Computed values

HISS gives HfGeS2 in R-3m a computed VBM–CBM gap of 0.0 eV.

SCAN0 gives CuAg<sub>2</sub>PSe<sub>4</sub> in I-4, tetragonal a computed VBM–CBM gap of 2.4 eV.